Task: estimate the HSE06 ΔSCF on r2SCAN geometries result for an In atom (neighbours O at 2.16, 2.16, 2.22 and 2.34 Å; H at 1.74 Å; nearest metal In at 3.15 Å; 1.74 Å from the defect) at an O vacancy holding one H (charge +1; as H on metal; the missing O was bonded to 1 In and 2 Ga; nearest metals In at 1.9 Å, Ga at 2.4 Å, Ga at 2.7 Å, Zn at 3.2 Å and Zn at 3.3 Å) in a-InGaZnO (In:Ga:Zn = 2:1:1) (remark: not checked against measurements; a learned potential made the glass; without the cell's charged background, about 0.2 eV higher per unit of positive charge).
Answer: core-electron binding energy shift ΔCEBE of In 3d from the In mean in the defect-free film 0.00 eV

Q: What does LAK ΔSCF on r2SCAN geometries give for an In atom (with a share of the trapped electrons; neighbours O at 2.11, 2.18, 2.35, 2.42 and 2.43 Å; nearest metal Ga at 2.90 Å; 1.76 Å from the defect) at an O vacancy (charge 0; the missing O was bonded to 2 In and 1 Ga; nearest metals Ga at 1.6 Å, In at 1.8 Å, In at 1.9 Å, In at 3.1 Å and Ga at 3.3 Å) in amorphous In-Ga-Zn oxide (In:Ga:Zn = 4:2:3) (remark: not checked against measurements; a learned potential made the glass)?
A: The core-electron binding energy shift ΔCEBE of In 3d from the In mean in the defect-free film is -0.05 eV.

Q: What does HSE06 ΔSCF on r2SCAN geometries give for an In atom (neighbours O at 2.05, 2.07, 2.17, 2.19, 2.34 and 2.42 Å; nearest metal Zn at 3.02 Å) in low-density a-InGaZnO4 (ρ = 5.24 g/cm³) (quenched structure 5, no defects) (remark: not checked against measurements; a learned potential made the glass)?
A: The core-electron binding energy shift ΔCEBE of In 3d from the In mean in the defect-free film is 0.20 eV.

Q: What does PBEsol ΔSCF on r2SCAN geometries give for a Sn dopant on an In site paired with an O interstitial (Sn_In–O_i) in bixbyite In2O3 (charge -1, on the In site with 6 O at 2.13 to 2.23 Å, atom: In with 7 O at 2.15 to 2.52 Å, 2.2 Å from the defect) (remark: such values missed their lab check, which had only other elements)?
A: The In 3d BE shift referenced to the same crystallographic site in the pristine host is -0.55 eV and the ΔE_B(In 3d) relative to the perfect-crystal In site average is -0.54 eV.

Q: What does HSE06 ΔSCF on r2SCAN geometries give for an In atom (with a share of the trapped electrons; neighbours O at 2.13, 2.13 and 2.14 Å; nearest metal Zn at 2.92 Å; 2.63 Å from the defect) at an O vacancy holding one H (charge -1; as H on metal; the missing O was bonded to 4 In; nearest metals In at 2.2 Å, In at 2.4 Å, In at 2.5 Å, In at 2.6 Å and In at 2.6 Å) in a-InGaZnO (In:Ga:Zn = 10:1:1) (remark: not checked against measurements; a learned potential made the glass; it may ionize in a larger cell; metals trap two of the electrons, and in HSE06 such forms are almost never as stable as charge +1; without the cell's charged background, about 0.2 eV higher per unit of positive charge)?
A: The core-electron binding energy shift ΔCEBE of In 3d from the In mean in the defect-free film is -0.18 eV.

Q: What does HSE06 ΔSCF on r2SCAN geometries give for an In atom (neighbours O at 2.06, 2.08, 2.13, 2.20 and 2.28 Å; nearest metal Zn at 3.10 Å; 2.53 Å from the defect) at interstitial H (charge +1; as a hydroxyl; nearest metals In at 2.5 Å, Zn at 2.7 Å, In at 2.8 Å, Ga at 2.9 Å and In at 3.1 Å) in a-InGaZnO (In:Ga:Zn = 2:1:2) (remark: not checked against measurements; a learned potential made the glass; without the cell's charged background, about 0.2 eV higher per unit of positive charge)?
A: The core-electron binding energy shift ΔCEBE of In 3d from the In mean in the defect-free film is 0.42 eV.

Q: What does LAK ΔSCF on r2SCAN geometries give for an In atom (neighbours O at 2.12, 2.12, 2.15, 2.30, 2.33 and 2.42 Å; nearest metal In at 3.18 Å; 2.7 Å from the defect) at interstitial H (charge +1; as a hydroxyl; nearest metals In at 2.6 Å, Zn at 2.6 Å, In at 2.7 Å, In at 2.8 Å and Ga at 3.2 Å) in a-InGaZnO (In:Ga:Zn = 4:1:1) (remark: not checked against measurements; a learned potential made the glass; without the cell's charged background, about 0.2 eV higher per unit of positive charge)?
A: The core-electron binding energy shift ΔCEBE of In 3d from the In mean in the defect-free film is 0.58 eV.